{"formula": "Sc₂SeO", "sg": "R-3m", "xc": "hybrid DFT (HSE06)", "shear modulus (VRH average) [GPa]": 83.86, "Young's modulus (Voigt–Reuss–Hill average) [GPa]": 204.9, "single-crystal elastic constant C11 [GPa]": 234.5, "single-crystal elastic constant C12 [GPa]": 66.10, "single-crystal elastic constant C13 [GPa]": 67.59, "single-crystal elastic constant C33 [GPa]": 233.6}
{"formula": "rock-salt LaP", "sg": "Fm-3m", "xc": "DFT-PBEsol", "shear modulus (VRH average) [GPa]": 45.97, "Young's modulus (Voigt–Reuss–Hill average) [GPa]": 115.2, "single-crystal elastic constant C11 [GPa]": 179.5, "single-crystal elastic constant C12 [GPa]": 26.82, "single-crystal elastic constant C44 [GPa]": 32.31, "maximum phonon frequency at Γ (simulation cell) [cm^-1]": 222.1}
{"formula": "ScRh₂Cu", "sg": "P4/mmm", "xc": "PET-OMat-S (machine-learned potential)", "shear modulus (VRH average) [GPa]": 55.46, "Young's modulus (Voigt–Reuss–Hill average) [GPa]": 148.3, "single-crystal elastic constant C11 [GPa]": 207.2, "single-crystal elastic constant C12 [GPa]": 112.0, "single-crystal elastic constant C13 [GPa]": 137.2, "single-crystal elastic constant C33 [GPa]": 181.7}
{"formula": "NiSn₂", "sg": "Fm-3m", "xc": "hybrid DFT (HSE06)", "shear modulus (VRH average) [GPa]": 36.49, "Young's modulus (Voigt–Reuss–Hill average) [GPa]": 97.01, "single-crystal elastic constant C11 [GPa]": 158.6, "single-crystal elastic constant C12 [GPa]": 62.66, "single-crystal elastic constant C44 [GPa]": 30.37, "Poisson's ratio νH in the Hill approximation": 0.329}